DFT results

At the MPB, on r2SCAN with the gap of HSE06 level, stibiotantalite (TaSbO4) shows a minimum center-to-center spacing of two waveguides at a wavelength of 450 nm of 571 nm.
According to MPB, on r2SCAN with the gap of HSE06, MgTi2Ta2O10 [No. 136] has a minimum center-to-center spacing of two waveguides at a wavelength of 450 nm of 584 nm.